DFT results

LDA predicts that ordered TlCu3Se1.5S0.5 (space group Cm, no. 8) has a volume per atom of 17.8 Å³ per atom.